Computed values

Crystal & Space group & System & Method & ⟨d$_{NN}$⟩ [Å] & Ge-site bond length averaged over the 4 nearest neighbours [Å] \\
\hline
GeSi6C7 & R3m & on the lattice of SnSi6C7 & DFT (PBE) & 1.934 & 1.987 \\